DFT results

Within DFT-r2SCAN, LaNiCu4 (P-6m2) is found to have a stiffness matrix element C<sub>11</sub> of 170 GPa, a stiffness matrix element C<sub>12</sub> of 89.2 GPa, a stiffness matrix element C<sub>13</sub> of 84.8 GPa, a stiffness matrix element C<sub>33</sub> of 204 GPa and a stiffness matrix element C<sub>44</sub> of 36.8 GPa. C<sub>4</sub>H<sub>24</sub>B<sub>2</sub>MgN<sub>4</sub> (P2<sub>1</sub>2<sub>1</sub>2) was studied in r2SCAN+rVV10, where its stiffness matrix element C<sub>44</sub> equals 4.9 GPa, its stiffness matrix element C<sub>55</sub> equals 8.2 GPa and its stiffness matrix element C<sub>66</sub> equals 5.8 GPa. Within DFT-r2SCAN, YIr<sub>2</sub>Zn<sub>4</sub> (P4<sub>2</sub>/mnm) is found to have a stiffness matrix element C<sub>11</sub> of 130 GPa, a stiffness matrix element C<sub>12</sub> of 116 GPa, a stiffness matrix element C<sub>13</sub> of 125 GPa, a stiffness matrix element C<sub>33</sub> of 187 GPa, a stiffness matrix element C<sub>44</sub> of 26.6 GPa and a stiffness matrix element C<sub>66</sub> of 39.7 GPa. Cs2NiF5 (P4/mmm) was studied in r2SCAN+U, where its stiffness matrix element C<sub>11</sub> equals 43.7 GPa, its stiffness matrix element C<sub>12</sub> equals 6.5 GPa, its stiffness matrix element C<sub>13</sub> equals 18.9 GPa, its stiffness matrix element C<sub>33</sub> equals 76.1 GPa, its stiffness matrix element C<sub>44</sub> equals 17.5 GPa and its stiffness matrix element C<sub>66</sub> equals 7.3 GPa. As<sub>2</sub>TeSe<sub>2</sub> (R-3m) was studied in r2SCAN+rVV10, where its stiffness matrix element C<sub>11</sub> equals 106 GPa, its stiffness matrix element C<sub>12</sub> equals 30.3 GPa, its stiffness matrix element C<sub>13</sub> equals 21.8 GPa, its stiffness matrix element C<sub>33</sub> equals 39.1 GPa, its stiffness matrix element C<sub>44</sub> equals 21.5 GPa and its stiffness matrix element C<sub>14</sub> equals -9.7 GPa. Sc4Ni2Rh (R-3m) was studied in DFT-r2SCAN, where its stiffness matrix element C<sub>11</sub> equals 158 GPa, its stiffness matrix element C<sub>12</sub> equals 68.0 GPa, its stiffness matrix element C<sub>13</sub> equals 72.8 GPa, its stiffness matrix element C<sub>33</sub> equals 132 GPa, its stiffness matrix element C<sub>44</sub> equals 60.8 GPa and its stiffness matrix element C<sub>14</sub> equals 21.0 GPa. CuHg<sub>2</sub>AlS<sub>4</sub> (I-4) was studied in DFT-r2SCAN, where its stiffness matrix element C<sub>11</sub> equals 92.6 GPa, its stiffness matrix element C<sub>12</sub> equals 62.8 GPa, its stiffness matrix element C<sub>13</sub> equals 61.0 GPa, its stiffness matrix element C<sub>33</sub> equals 85.8 GPa, its stiffness matrix element C<sub>44</sub> equals 33.5 GPa and its stiffness matrix element C<sub>66</sub> equals 33.9 GPa. Mg<sub>2</sub>Ag<sub>3</sub>Al<sub>2</sub> (C2/m) was studied in DFT-r2SCAN, where its stiffness matrix element C<sub>11</sub> equals 113 GPa, its stiffness matrix element C<sub>12</sub> equals 60.0 GPa, its stiffness matrix element C<sub>13</sub> equals 55.1 GPa, its stiffness matrix element C<sub>22</sub> equals 106 GPa, its stiffness matrix element C<sub>23</sub> equals 66.7 GPa and its stiffness matrix element C<sub>33</sub> equals 124 GPa. Within DFT-r2SCAN, In<sub>3</sub>Ga<sub>3</sub>Sn (R-3) (remark: elastically unstable) is found to have a stiffness matrix element C<sub>11</sub> of 64.0 GPa, a stiffness matrix element C<sub>12</sub> of 49.2 GPa, a stiffness matrix element C<sub>13</sub> of 32.9 GPa, a stiffness matrix element C<sub>33</sub> of 63.9 GPa, a stiffness matrix element C<sub>44</sub> of 3.7 GPa and a stiffness matrix element C<sub>14</sub> of -7.6 GPa. MgGa<sub>8</sub>Al<sub>2</sub> (P-1) was studied in DFT-r2SCAN, where its stiffness matrix element C<sub>11</sub> equals 92.7 GPa, its stiffness matrix element C<sub>12</sub> equals 47.0 GPa, its stiffness matrix element C<sub>13</sub> equals 54.4 GPa, its stiffness matrix element C<sub>22</sub> equals 65.4 GPa, its stiffness matrix element C<sub>23</sub> equals 47.3 GPa and its stiffness matrix element C<sub>33</sub> equals 66.8 GPa. Within r2SCAN+rVV10, Ca<sub>5</sub>MgSe<sub>6</sub> (C2/m) is found to have a stiffness matrix element C<sub>11</sub> of 103 GPa, a stiffness matrix element C<sub>12</sub> of 28.9 GPa, a stiffness matrix element C<sub>13</sub> of 34.8 GPa, a stiffness matrix element C<sub>22</sub> of 103 GPa, a stiffness matrix element C<sub>23</sub> of 34.6 GPa and a stiffness matrix element C<sub>33</sub> of 97.5 GPa. Within r2SCAN+U, TiTaO<sub>4</sub> (Pc) is found to have a stiffness matrix element C<sub>44</sub> of 82.1 GPa, a stiffness matrix element C<sub>55</sub> of 103 GPa, a stiffness matrix element C<sub>66</sub> of 87.9 GPa, a stiffness matrix element C<sub>15</sub> of -4.3 GPa, a stiffness matrix element C<sub>25</sub> of 7.9 GPa and a stiffness matrix element C<sub>35</sub> of -43.4 GPa. HoPd2Si (Pnma) was studied in DFT-r2SCAN, where its stiffness matrix element C<sub>11</sub> equals 193 GPa, its stiffness matrix element C<sub>12</sub> equals 114 GPa, its stiffness matrix element C<sub>13</sub> equals 106 GPa, its stiffness matrix element C<sub>22</sub> equals 244 GPa, its stiffness matrix element C<sub>23</sub> equals 95.5 GPa and its stiffness matrix element C<sub>33</sub> equals 197 GPa. Within DFT-r2SCAN, Sc<sub>4</sub>Ru<sub>3</sub>Pt (R-3m) is found to have a stiffness matrix element C<sub>11</sub> of 242 GPa, a stiffness matrix element C<sub>12</sub> of 107 GPa, a stiffness matrix element C<sub>13</sub> of 116 GPa, a stiffness matrix element C<sub>33</sub> of 237 GPa, a stiffness matrix element C<sub>44</sub> of 78.0 GPa and a stiffness matrix element C<sub>14</sub> of 12.7 GPa. MnSc<sub>2</sub>CrO<sub>6</sub> (P2<sub>1</sub>/c) was studied in r2SCAN+U, where its stiffness matrix element C<sub>11</sub> equals 322 GPa, its stiffness matrix element C<sub>12</sub> equals 152 GPa, its stiffness matrix element C<sub>13</sub> equals 123 GPa, its stiffness matrix element C<sub>22</sub> equals 443 GPa, its stiffness matrix element C<sub>23</sub> equals 126 GPa and its stiffness matrix element C<sub>33</sub> equals 188 GPa. Within DFT-r2SCAN, TiTaN (P3m1) is found to have a stiffness matrix element C<sub>11</sub> of 457 GPa, a stiffness matrix element C<sub>12</sub> of 159 GPa, a stiffness matrix element C<sub>13</sub> of 134 GPa, a stiffness matrix element C<sub>33</sub> of 471 GPa, a stiffness matrix element C<sub>44</sub> of 120 GPa and a stiffness matrix element C<sub>14</sub> of -46.2 GPa. ZrPt<sub>6</sub>Al (P4/mmm) was studied in DFT-r2SCAN, where its stiffness matrix element C<sub>11</sub> equals 328 GPa, its stiffness matrix element C<sub>12</sub> equals 193 GPa, its stiffness matrix element C<sub>13</sub> equals 202 GPa, its stiffness matrix element C<sub>33</sub> equals 330 GPa, its stiffness matrix element C<sub>44</sub> equals 119 GPa and its stiffness matrix element C<sub>66</sub> equals 113 GPa. zirconium monosulfide (P6<sub>3</sub>/mmc) was studied in DFT-r2SCAN, where its stiffness matrix element C<sub>11</sub> equals 198 GPa, its stiffness matrix element C<sub>12</sub> equals 126 GPa, its stiffness matrix element C<sub>13</sub> equals 94.5 GPa, its stiffness matrix element C<sub>33</sub> equals 299 GPa and its stiffness matrix element C<sub>44</sub> equals 153 GPa. Within DFT-r2SCAN, Sr2SiF8 (C2/m) (remark: elastically unstable) is found to have a stiffness matrix element C<sub>44</sub> of 14.1 GPa, a stiffness matrix element C<sub>55</sub> of 48.6 GPa, a stiffness matrix element C<sub>66</sub> of 2.8 GPa, a stiffness matrix element C<sub>15</sub> of -9.2 GPa, a stiffness matrix element C<sub>25</sub> of 11.9 GPa and a stiffness matrix element C<sub>35</sub> of -1.1 GPa. Within DFT-r2SCAN, Y<sub>3</sub>Fe<sub>2</sub>B<sub>2</sub>N<sub>3</sub> (I4/mmm) is found to have a stiffness matrix element C<sub>11</sub> of 295 GPa, a stiffness matrix element C<sub>12</sub> of 154 GPa, a stiffness matrix element C<sub>13</sub> of 65.2 GPa, a stiffness matrix element C<sub>33</sub> of 344 GPa, a stiffness matrix element C<sub>44</sub> of 114 GPa and a stiffness matrix element C<sub>66</sub> of 160 GPa. LaIrIn4Ga (P4/mmm) was studied in DFT-r2SCAN, where its stiffness matrix element C<sub>11</sub> equals 149 GPa, its stiffness matrix element C<sub>12</sub> equals 35.2 GPa, its stiffness matrix element C<sub>13</sub> equals 49.9 GPa, its stiffness matrix element C<sub>33</sub> equals 128 GPa, its stiffness matrix element C<sub>44</sub> equals 44.7 GPa and its stiffness matrix element C<sub>66</sub> equals 37.0 GPa. Within r2SCAN+rVV10, AlPSe3S (P1) is found to have a stiffness matrix element C<sub>44</sub> of 29.0 GPa, a stiffness matrix element C<sub>55</sub> of 30.7 GPa, a stiffness matrix element C<sub>66</sub> of 15.3 GPa, a stiffness matrix element C<sub>14</sub> of -1.5 GPa, a stiffness matrix element C<sub>15</sub> of 3.3 GPa and a stiffness matrix element C<sub>16</sub> of -1.1 GPa. Within DFT-r2SCAN, Pd7Se4 (P21212) is found to have a stiffness matrix element C<sub>44</sub> of 56.9 GPa, a stiffness matrix element C<sub>55</sub> of 30.0 GPa and a stiffness matrix element C<sub>66</sub> of 24.7 GPa. Within DFT-r2SCAN, disilicon dinitride oxide (Cmc2<sub>1</sub>) is found to have a stiffness matrix element C<sub>44</sub> of 144 GPa, a stiffness matrix element C<sub>55</sub> of 63.9 GPa and a stiffness matrix element C<sub>66</sub> of 79.4 GPa. barium peroxide (C2/c) was studied in DFT-r2SCAN, where its stiffness matrix element C<sub>44</sub> equals 33.4 GPa, its stiffness matrix element C<sub>55</sub> equals 33.1 GPa, its stiffness matrix element C<sub>66</sub> equals 39.1 GPa, its stiffness matrix element C<sub>15</sub> equals -14.7 GPa, its stiffness matrix element C<sub>25</sub> equals 0.3 GPa and its stiffness matrix element C<sub>35</sub> equals -7.1 GPa. C10H10ClNO4 (P21/m) was studied in r2SCAN+rVV10, where its stiffness matrix element C<sub>44</sub> equals 8.2 GPa, its stiffness matrix element C<sub>55</sub> equals 6.0 GPa, its stiffness matrix element C<sub>66</sub> equals 6.0 GPa, its stiffness matrix element C<sub>15</sub> equals 1.2 GPa, its stiffness matrix element C<sub>25</sub> equals 3.4 GPa and its stiffness matrix element C<sub>35</sub> equals 2.9 GPa. Within DFT-r2SCAN, La2Y3Rh2 (C2/m) is found to have a stiffness matrix element C<sub>46</sub> of -1.2 GPa. Within DFT-r2SCAN, NiCuAl (Cmcm) is found to have a stiffness matrix element C<sub>11</sub> of 186 GPa, a stiffness matrix element C<sub>12</sub> of 152 GPa, a stiffness matrix element C<sub>13</sub> of 168 GPa, a stiffness matrix element C<sub>22</sub> of 281 GPa, a stiffness matrix element C<sub>23</sub> of 70.7 GPa and a stiffness matrix element C<sub>33</sub> of 282 GPa. La<sub>3</sub>Cu<sub>4</sub>P<sub>4</sub> (Immm) was studied in DFT-r2SCAN, where its stiffness matrix element C<sub>44</sub> equals 78.1 GPa, its stiffness matrix element C<sub>55</sub> equals 76.8 GPa and its stiffness matrix element C<sub>66</sub> equals 60.6 GPa. ZrFe<sub>2</sub>Si<sub>2</sub> (I4/mmm) was studied in DFT-r2SCAN, where its stiffness matrix element C<sub>11</sub> equals 223 GPa, its stiffness matrix element C<sub>12</sub> equals 156 GPa, its stiffness matrix element C<sub>13</sub> equals 100 GPa, its stiffness matrix element C<sub>33</sub> equals 287 GPa, its stiffness matrix element C<sub>44</sub> equals 99.0 GPa and its stiffness matrix element C<sub>66</sub> equals 133 GPa. Sr<sub>3</sub>LaNi<sub>2</sub>O<sub>8</sub> (Amm2) was studied in r2SCAN+U, where its stiffness matrix element C<sub>11</sub> equals 234 GPa, its stiffness matrix element C<sub>12</sub> equals 86.5 GPa, its stiffness matrix element C<sub>13</sub> equals 78.1 GPa, its stiffness matrix element C<sub>22</sub> equals 234 GPa, its stiffness matrix element C<sub>23</sub> equals 78.1 GPa and its stiffness matrix element C<sub>33</sub> equals 253 GPa. Sc<sub>5</sub>S<sub>2</sub> (C2/c) was studied in DFT-r2SCAN, where its stiffness matrix element C<sub>44</sub> equals 53.1 GPa, its stiffness matrix element C<sub>55</sub> equals 55.1 GPa, its stiffness matrix element C<sub>66</sub> equals 7.5 GPa, its stiffness matrix element C<sub>15</sub> equals 3.3 GPa, its stiffness matrix element C<sub>25</sub> equals 3.8 GPa and its stiffness matrix element C<sub>35</sub> equals -3.8 GPa.